Simulation summary

rev-vdW-DF2 gives the band of the O-H stretch of weakly hydrogen-bonded OH bonded to Si (the higher in wavenumber of 2 such; one mode per cell) at the reacting site before the step Hf-O-H* + AlMe3 → Hf-O-AlMe2* + CH4 (earlier: HfCl4 binds at O-H and loses Cl as HCl, then H2O replaces the grafted group's Cl with OH, releasing HCl (three times)) on α-cristobalite SiO2(101) with a single-silanol density of 4.9 nm⁻² (1.6 nm² cell) an average length of the stretching bonds of 0.975 Å.